Calculated properties

crystal & system & functional & remark & H-Si bond length of the newly formed bond in the product [Å] & formed Si-Si bond length in the final state (FS) [Å] \\
\hline
otherwise clean Si(001)-2×1, strained by −1.5% in its plane & reaction SiH3* → SiH2* + H* (decomposition of an adsorbed fragment; the group's H moves to a surface Si atom that is three or more bonds from its site, and its Si atom bonds to a surface Si atom that is two bonds from its site) at the two atoms of one dimer (Si-SiH3 and Si-H), 2.29 nm² cell & r²SCAN+rVV10 & a bare dimer is flat rather than buckled in some state & 1.49 & 2.40 \\